- monoclinic BaMg9Ga3 (C2/m): r2SCAN meta-GGA second-order elastic constant C44 38.6 GPa, second-order elastic constant C55 22.1 GPa, second-order elastic constant C66 24.0 GPa, second-order elastic constant C15 0.3 GPa, second-order elastic constant C25 -3.8 GPa, second-order elastic constant C35 3.5 GPa
- cubic Mg16Al13 (I-43m): r2SCAN meta-GGA second-order elastic constant C11 99.8 GPa, second-order elastic constant C12 31.4 GPa, second-order elastic constant C44 29.1 GPa
- triclinic GaPTeS3 (P1): r2SCAN+rVV10 second-order elastic constant C44 28.2 GPa, second-order elastic constant C55 31.3 GPa, second-order elastic constant C66 16.3 GPa, second-order elastic constant C14 2.6 GPa, second-order elastic constant C15 -2.8 GPa, second-order elastic constant C16 -0.6 GPa
- V4Mo5 (C2/m): r2SCAN meta-GGA second-order elastic constant C11 316 GPa, second-order elastic constant C12 219 GPa, second-order elastic constant C13 173 GPa, second-order elastic constant C22 356 GPa, second-order elastic constant C23 154 GPa, second-order elastic constant C33 394 GPa
- MgCu2-type TbAl2: r2SCAN meta-GGA second-order elastic constant C11 189 GPa, second-order elastic constant C12 34.8 GPa, second-order elastic constant C44 58.6 GPa
- triclinic C9H14ClNO4 (P-1): r2SCAN+rVV10 second-order elastic constant C44 7.4 GPa, second-order elastic constant C55 6.1 GPa, second-order elastic constant C66 5.1 GPa, second-order elastic constant C14 1.8 GPa, second-order elastic constant C15 -0.1 GPa, second-order elastic constant C16 -1.5 GPa
- orthorhombic Ag2MgF4 (Cmmm): r2SCAN meta-GGA second-order elastic constant C44 10.9 GPa, second-order elastic constant C55 8.0 GPa, second-order elastic constant C66 24.8 GPa
- trigonal BiSb2Te3 (P-3m1): r2SCAN+rVV10 second-order elastic constant C11 77.9 GPa, second-order elastic constant C12 20.8 GPa, second-order elastic constant C13 21.6 GPa, second-order elastic constant C33 34.2 GPa, second-order elastic constant C44 25.5 GPa, second-order elastic constant C14 13.7 GPa
- monoclinic BaPd2Sn2 (C2/m): r2SCAN meta-GGA (remark: elastically unstable) second-order elastic constant C44 23.2 GPa, second-order elastic constant C55 27.2 GPa, second-order elastic constant C66 4.8 GPa, second-order elastic constant C15 -11.4 GPa, second-order elastic constant C25 5.0 GPa, second-order elastic constant C35 -11.7 GPa
- C4H8N2O2S (P-1): r2SCAN+rVV10 second-order elastic constant C45 -1.6 GPa, second-order elastic constant C46 -2.3 GPa, second-order elastic constant C56 -1.4 GPa
- triclinic Y4Cu7O16 (P-1): r2SCAN meta-GGA second-order elastic constant C45 -6.7 GPa, second-order elastic constant C46 -8.9 GPa, second-order elastic constant C56 -14.8 GPa
- tetragonal Ti5Mn4Pt (P4/mmm): r2SCAN meta-GGA second-order elastic constant C11 253 GPa, second-order elastic constant C12 58.6 GPa, second-order elastic constant C13 66.6 GPa, second-order elastic constant C33 252 GPa, second-order elastic constant C44 63.0 GPa, second-order elastic constant C66 71.3 GPa
- BaY2Si2O7F2 (P-1): r2SCAN meta-GGA second-order elastic constant C24 -10.4 GPa, second-order elastic constant C25 -3.4 GPa, second-order elastic constant C26 -21.2 GPa, second-order elastic constant C34 -4.0 GPa, second-order elastic constant C35 6.0 GPa, second-order elastic constant C36 -1.8 GPa
- orthorhombic Sc5Ni2Te2 (Pnma): r2SCAN meta-GGA second-order elastic constant C11 126 GPa, second-order elastic constant C12 59.8 GPa, second-order elastic constant C13 45.3 GPa, second-order elastic constant C22 111 GPa, second-order elastic constant C23 54.1 GPa, second-order elastic constant C33 129 GPa
- Tutton salt Tl2Mn(SO4)2·6H2O: r2SCAN+U+rVV10 second-order elastic constant C11 39.1 GPa, second-order elastic constant C12 24.2 GPa, second-order elastic constant C13 27.1 GPa, second-order elastic constant C22 51.1 GPa, second-order elastic constant C23 18.4 GPa, second-order elastic constant C33 49.0 GPa
- monoclinic Na2NpHfN4 (P2/m): r2SCAN meta-GGA second-order elastic constant C46 -16.1 GPa